{"formula": "MoNi", "sg": "Cmcm", "xc": "r²SCAN", "enthalpy of formation [eV atom⁻¹]": 0.02}
{"formula": "At1 Bi1 O2 Pb1", "sg": "I4mm", "xc": "r²SCAN", "enthalpy of formation [eV atom⁻¹]": -1.13}
{"formula": "As1 C1 S2 Y4", "sg": "I4/mmm", "xc": "r²SCAN", "enthalpy of formation [eV atom⁻¹]": -1.72}
{"formula": "Cd1 Cl4 Pb1", "sg": "C2/m", "xc": "r²SCAN+rVV10", "enthalpy of formation [eV atom⁻¹]": -1.39}
{"formula": "B1 F2 K1 O1", "sg": "P21/c", "xc": "r²SCAN", "enthalpy of formation [eV atom⁻¹]": -2.99}
{"formula": "Ag1 La2 Pd9", "sg": "P4/mmm", "xc": "r²SCAN", "enthalpy of formation [eV atom⁻¹]": -0.53}
{"formula": "SrCrZr2N4", "sg": "Cmcm", "xc": "r²SCAN", "enthalpy of formation [eV atom⁻¹]": -1.44}
{"formula": "Cu1 Ga2 Ir2 Mg1 Ti2", "sg": "P-4m2", "xc": "r²SCAN", "enthalpy of formation [eV atom⁻¹]": -0.58}